Computed values

According to HSE06 (partly with r2SCAN force constants) + T-matrix and Boltzmann transport, interstitial Zn in zinc-blende AlP (F-43m) (charge +2, no free-carrier scattering) (remark: the same calculation in r2SCAN missed its lab check on dopants that give free carriers; the defect's scattering is probably a little low) has a concentration of defects at which the phonon thermal conductivity at 300 K falls by 10% of 4.4e+18 per cm³ and a concentration of defects at which the phonon thermal conductivity at 300 K falls by 50% of 6.1e+19 per cm³.

According to LC-ωPBE-D3(BJ)/SMD//B3LYP-D4, the aqueous cleavage of the Si-N bond of SiF3-NHBH2 (a cluster model of SiBN) by water (3 further explicit waters, in pure water, associative path) (remark: this method missed its lab check; ωB97M-V's Si-N barriers are far below those from measured etch rates) has a Gibbs energy of activation at 25 °C taken as the largest increase from the reactants or any preceding minimum of 45.5 kJ mol⁻¹ and a log10(k_Eyring/s⁻¹) per bond at 25 °C in pure water of 4.8.

According to harmonic transition-state theory on rev-vdW-DF2, the reaction CH3C(CH2)NH2* → CH3C(CH)NH2* + H* on Pt(111) (remark: this method missed its lab check on barriers) has a base-10 logarithm of the forward reaction rate constant in s⁻¹ at 200 °C of 5.0, a base-10 logarithm of the forward reaction rate constant in s⁻¹ at 300 °C of 6.4, a base-10 logarithm of the forward reaction rate constant in s⁻¹ at 400 °C of 7.5, a log10 of the reverse rate constant in s⁻¹ at 300 °C, per site at unit coverages of 6.2 and a log10 of the reactive sticking coefficient at 300 °C of 0.0.

According to r2SCAN on HSE06 geometries, the Mg_Al–F_O center in θ-aluminum(III) oxide (charge +1, spin 1/2, on the O site with 3 Al at a mean 1.83 Å and the Al site with 6 O at a mean 1.93 Å, about C1 symmetry, nucleus: O with 2 Al at 1.83 to 1.98 Å and 1 Mg at 2.10 Å, with the most spin) (remark: HSE06, which gave the structure, may spread the hole too far) has a quadrupolar coupling constant χ of oxygen-17 of -9.38 MHz and a spin-up minus spin-down electron count in the atom's Voronoi cell of 0.595 electrons.